Calculated properties

* m-HfO₂(010) between two W(110) contacts (5.6 extra O/nm²), W atom (bonded to 1 C at 2.03 Å, 1 O at 2.55 Å and 9 W at 2.65 to 3.19 Å; bonded to the added C; in the electrode's outer plane) at C on O's site (1.5 Å outside the electrode's outer plane) in a stack: LAK ΔSCF on r²SCAN geometries (remark: atoms' shifts narrowly missed their lab check; one small model of the interface) W 4f CLS vs. the same atom with the defect absent -0.21 eV
* 2H-tungsten(IV) sulfide, Hᵢ-Mo_W pair, 2H polytype, at the measured lattice, charge +1, atom: W with 1 H at 1.85 Å and 6 S at 2.39 to 2.44 Å, 1.9 Å from the defect: PBEsol ΔSCF on r²SCAN geometries (remark: such values missed their lab check, which had only other elements) W 4f binding energy shift with respect to the pristine bulk 0.80 eV